Q: What does r²SCAN give for a film with its surfaces parallel to the (100) planes of MgLaY (thickness of about 8 Å, with substitution of the outermost Mg by Zn)?
A: The electron work function is 3.1 eV.

Task: estimate the AM05 result for substitutional Pd on the Y site ($\mathrm{Pd_{Y}}$) in AlB2-type YB$_2$ (substituted fraction x = 1/18) (remark: doubtful: it includes the strain energy of another functional's geometry).
Answer: substitution energy E$_{sub}$ 2.0 eV

Task: estimate the HSE06 result for a (10$\bar{1}$0)-oriented Zr$_6$VGa$_2$ surface (#189) (13.0 Å thick) (remark: doubtful: it includes the strain energy of another functional's geometry).
Answer: γ$_{surf}$ 1.8 J m-2

Task: estimate the WC result for substitutional C on the N site ($\mathrm{C_{N}}$) (site 1 of 7) in Ga$_2$Al$_5$N$_7$ (#160) (dopant: C, 14.3%) (remark: doubtful).
Answer: total spin moment m$_s$ of the cell 0.212 μ_B and max. atomic spin moment m$_s$ 0.145 μ_B

Q: What does optB88-vdW give for substitutional Zr on the U site ($\mathrm{Zr_{U}}$) in UReB$_3$ (#194) (substituted fraction x = 1/12) (remark: doubtful: it includes the strain energy of another functional's geometry)?
A: The substitution energy E$_{sub}$ is 0.0 eV.

Task: estimate the HSE06 result for substitutional Sb on the Ta site ($\mathrm{Sb_{Ta}}$) in orthorhombic LaTaO$_4$ (substituted fraction x = 1/4).
Answer: calculated widest band gap in the vicinity of the Fermi level 5.339 eV and calculated energy of the lowest unoccupied state relative to the highest occupied state 5.339 eV

Task: estimate the GGA-PBEsol result for a 2D sheet of Ta$_4$WSe$_{10}$.
Answer: density of states N(E) averaged over approximately E$_F$ ± 0.4 eV 0.492 states/eV per atom

Q: What does GGA-PBEsol give for a (11$\bar{2}$0)-oriented Ag$_5$Cu$_3$ surface (#160) (7.0 Å thick)?
A: The density of states N(E) averaged over approximately E$_F$ ± 0.2 eV is 0.262 states/eV per atom.

Q: What does GGA-PBEsol give for a (11$\bar{2}$0)-oriented NaZrS$_2$ surface (#166) (7.2 Å thick)?
A: The γ$_{surf}$ is 0.8 J m-2.

Q: What does EAM (force field) give for a (001)-oriented Ti$_2$Fe$_3$Pt$_4$ surface (#12) (15.3 Å thick)?
A: The γ$_{surf}$ is 2.5 J m-2.

Q: What does LDA give for a neutral La-on-Ca antisite in Ca2La4As3N2 (I4/mmm) (33-atom cell, from the pure elements) (remark: doubtful: it includes the strain energy of another functional's geometry)?
A: The defect formation energy is -0.4 eV.

Q: What does MVS give for a (11$\bar{2}$0)-oriented ordered AlP$_{0.5}$As$_{0.5}$ surface (#187) (10.9 Å thick) (remark: doubtful)?
A: The density of states N(E) averaged over approximately E$_F$ ± 0.2 eV is 0.140 states/eV per atom.

Q: What does GGA-PBEsol give for YCuAs$_2$ (#139)?
A: The enthalpy of formation is -0.9 eV/atom.

Task: estimate the GGA-PBEsol result for a neutral Al monovacancy ($\mathrm{V_{Al}}$) (next to 3 As and 1 P) in ordered In$_{0.5}$Al$_{0.5}$P$_{0.5}$As$_{0.5}$ (#1) (32-atom cell, chemical potentials of the pure elements).
Answer: defect formation energy 3.9 eV

Task: estimate the r²SCAN result for a (100)-oriented KIO$_2$F$_2$ surface (#29) (4.1 Å thick).
Answer: ionization potential (IP) 7.4 eV

Q: What does GGA-PBEsol give for a neutral Bi monovacancy ($\mathrm{V_{Bi}}$) in cubic K$_3$Bi (K-rich limit, 32-atom supercell) (remark: doubtful)?
A: The defect formation energy is 1.1 eV.

Task: estimate the HSE06 result for FrGaS$_2$ (#15).
Answer: min. internuclear distance 2.286 angstrom

Task: estimate the rVV10 result for Bi$_2$Sb$_4$SeTe$_8$ (#8).
Answer: enthalpy of formation -0.2 eV/atom

Task: estimate the r2SCAN+rVV10 result for a (010)-oriented ordered CdS$_{0.75}$Te$_{0.25}$ surface (#8) (8.5 Å thick).
Answer: EA 4.0 eV

Task: estimate the LDA result for a (100) film of NbRh5 (about 8 Å thick).
Answer: density of states N(E) averaged over approximately E$_F$ ± 0.2 eV 1.359 states/eV per atom

Task: estimate the PET-OMat-S (machine-learned potential) result for TiCoAgAl (#99) (remark: without LO-TO splitting).
Answer: highest Γ-point phonon frequency 311 cm^-1

Q: What does r²SCAN give for substitutional Sb on the Sc site ($\mathrm{Sb_{Sc}}$) in scheelite-type ScVO$_4$ (substituted fraction x = 1/4)?
A: The substitution energy E$_{sub}$ is 7.0 eV.

Task: estimate the TASK result for a (110)-oriented TiSiC$_2$ surface (#26) (11.4 Å thick).
Answer: EA 2.8 eV

Q: What does HSE06 give for a neutral Pd vacancy (site 2 of 2) in Pd2SeS3 (Pc) (24-atom cell, from the pure elements) (remark: doubtful: it includes the strain energy of another functional's geometry)?
A: The defect formation energy is 2.9 eV.